Calculated properties

ScAgCrWO8 [I-4m2] | DFT (PBEsol) | ΔE_mix vs. I-4m2 ScAgCr₂O₈ and I-4m2 ScAgW₂O₈: 38.51 meV atom⁻¹